DFT results

The reaction Y-O + H2O → Y-OH + H-O of one molecule with one Y-O bond in non-crystalline Y2Si2O7 (at one 2.19 Å bond picked as typical, with the attacked Y bonded to 7 O, and the leaving O to 1 Si and 2 Y at angles of 108° and 141° to the bond, in the product) was studied in r2SCAN+rVV10 (remark: a learned potential made the glass; other bonds change too; the attacked bond doesn't fully break), where its Bader charge of the attacked Y equals 2.29 e, its Bader charge of the leaving O equals -1.47 e, its Bader charge of the molecule's O equals -1.32 e and its Bader charge of the transferred H equals 0.66 e.